Computed values

Calculations on the gas-phase dissociative ionization e⁻ + SnCl(OMe) → Sn(OMe)⁺ + Cl + 2 e⁻ with ωB97M-V//ωB97X-D3(BJ) (remark: not checked against measurements) yield a thermodynamic threshold (T = 0 K) of 10.60 eV.

Calculations on the reaction Ti(N(CH3)2)2Cl* → Ti(N(CH3)2)2* + Cl* on N/Ti-terminated TiN(100) with RPBE//rev-vdW-DF2 (remark: this method puts whole depositions too far uphill) yield a ΔE of reaction with adsorbates at infinite separation of 0.49 eV.

With r2SCAN ΔSCF, we obtain for a Ga atom (neighbours O at 1.84, 1.95, 1.96 and 1.98 Å; H at 1.76 Å; nearest metal In at 2.95 Å; 1.76 Å from the defect) at an O vacancy holding one H (charge +1; as H on metal; the missing O was bonded to 1 In and 2 Ga; nearest metals Ga at 2.1 Å, In at 2.3 Å, Ga at 2.7 Å, Ga at 3.3 Å and In at 3.5 Å) in non-crystalline In-Ga oxide of metal composition In:Ga = 3:1 (remark: not checked against measurements; a learned potential made the glass; without the cell's charged background, about 0.2 eV higher per unit of positive charge) a ΔBE(Ga 2p) relative to the Ga mean in the defect-free film of 0.27 eV.

With PBE0-D3(BJ)//ωB97X-D3(BJ), we obtain for the gas-phase dissociative electron attachment e⁻ + SiHEt3 → SiHEt2 + C2H5⁻ (remark: not checked against measurements) a thermodynamic threshold (T = 0 K) of 3.92 eV.

With transition-state theory on HSE06-D3(BJ)//r2SCAN+rVV10, we obtain for the reaction PH3(g) → PH2* + H* (dissociative adsorption; PH2 goes to the Si atom and H to the C atom) at the two atoms of one dimer (bare Si and bare C) on clean silicon (001) surface with a 2×1 reconstruction (2.36 nm² cell) (remark: r2SCAN+rVV10 missed its lab check on barriers) a base-10 logarithm of the per-site rate (s⁻¹, per free site) of barrier crossing from the gas at 1 Torr and 600 °C of 4.6, a base-10 logarithm of the per-site rate (s⁻¹, per free site) of barrier crossing from the gas at 1 Torr and 800 °C of 4.3 and a base-10 logarithm of the per-site rate (s⁻¹, per free site) of barrier crossing from the gas at 1 Torr and 1000 °C of 4.1.

With r2SCAN meta-GGA, we obtain for S on Si's site at the stacking fault on (001) in TiSi2 (Fddd) (with a shift of 1/4[110], axes b < a < c) a net atomic charge of S from Bader analysis, site nearest the fault plane of -1.15 e, a nearest-neighbour distance of S at the site closest to the fault plane of 2.487 angstrom, a Bader charge on S in the bulk-like region far from the fault of -1.15 e, a shortest interatomic distance to S at a site far from the fault of 2.473 angstrom and a relaxation volume at a bulk-like site far from the fault plane of -0.9 Å³.

With r2SCAN + T-matrix and Boltzmann transport, we obtain for Ca_Ga in alpha-gallium(III) nitride (charge -1, no free-carrier scattering, 1e20 defects/cm³, averaged over directions) (remark: this method missed its lab check on dopants that give free carriers; the defect's scattering is probably a little low) a relative decrease in lattice thermal conductivity κ_L at 300 K of 45 % and a defect-induced thermal resistivity at 300 K of 3.4 m K/kW.

With rev-vdW-DF2//r2SCAN+rVV10, we obtain for the etch step F2(g) → F (on a further Ge and a further Si) + F (on a further Si), with the surface's Ge-Si parted (the first reaction of F2 near the Si-Ge back bond of (*Ge)SiF3; once the site has reacted with 2 F2; Ge in place of three of the site's Si neighbours) on F-terminated Si(100)-(2×1), one F per dimer atom (1.18 nm² cell) (remark: not checked against measurements) an energy of adsorption before the reaction step (negative if bound) of -0.10 eV and a ΔE from the separated reactants to the product of -5.69 eV.

Calculations on Ti_Al in 2H-aluminum nitride (charge +1, no free-carrier scattering, 1e20 defects/cm³) with HSE06 (partly with r2SCAN force constants) + T-matrix and Boltzmann transport (remark: the same calculation in r2SCAN missed its lab check on dopants that give free carriers; the defect's scattering is probably a little low) yield an average rate of phonon scattering by defects at 2 THz from bond-stiffness changes alone of 0.14 ns⁻¹, an average rate of phonon scattering by defects at 3 THz from bond-stiffness changes alone of 0.67 ns⁻¹, an average rate of phonon scattering by defects at 4 THz from bond-stiffness changes alone of 1.9 ns⁻¹, an average rate of phonon scattering by defects at 6 THz from bond-stiffness changes alone of 9.5 ns⁻¹, an average rate of phonon scattering by defects at 8 THz from bond-stiffness changes alone of 25 ns⁻¹ and an average rate of phonon scattering by defects at 12 THz from bond-stiffness changes alone of 18 ns⁻¹.

Calculations on Cu_Al in α-aluminum oxide (#167) (charge +1, spin 1/2, about C1 symmetry, nucleus: O with 1 Cu at 1.89 Å and 3 Al at 1.90 to 2.03 Å, 1.89 Å from the atom with the most spin) with HSE06 hybrid DFT yield a principal component of A(¹⁷O) with the smallest absolute value of 9.96 MHz, a ¹⁷O principal hyperfine coupling constant (middle by magnitude) of -10.5 MHz, an oxygen-17 hyperfine interaction tensor eigenvalue farthest from zero of -11.8 MHz and a core contribution to the ¹⁷O Fermi contact term of -6.41 MHz.

Calculations on the reaction Si-O + H2S → Si-SH + H-O of one molecule with one Si-O bond in amorphous carbon-doped silicon oxide (SiCOH) with a methyl/Si molar ratio of two thirds (represented by Si₂₇C₁₈O₄₅H₅₄) (at one 1.64 Å bond picked for a low product, with the attacked Si bonded to 3 O and 1 C, and the leaving O to 2 Si at an angle of 134° to the bond) with transition-state theory on r2SCAN+rVV10 (remark: not checked against measurements; the glass is a bond-switching model; may be several orders of magnitude too high; rough, as the saddle's unstable mode wasn't resolved; includes a lasting rearrangement of the glass; no tunnelling or back reaction) yield a log10 of the number of reactions per bond per second at 25 °C when equilibrated with the gas at 1 bar of -27.4.

Calculations on an In atom (neighbours O at 2.07, 2.09, 2.10 and 2.18 Å; nearest metal Zn at 3.00 Å; 2.02 Å from the defect) at an O vacancy (charge +1; the missing O was bonded to 1 In, 1 Ga and 1 Zn; nearest metals Ga at 1.6 Å, In at 2.0 Å, Zn at 2.4 Å, Zn at 3.2 Å and Zn at 3.3 Å) in non-crystalline In–Ga–Zn oxide with [In]:[Ga]:[Zn] = 1:1:2 with LAK on r2SCAN geometries (remark: a learned potential made the glass; this form is never the stable one in HSE06) yield a l = 0 component of the spin population in the atom's PAW augmentation sphere of 0.020 electrons, a p-electron spin moment of the atom within its PAW sphere of 0.020 electrons and a d contribution to the atomic spin moment inside the PAW sphere of 0.012 electrons.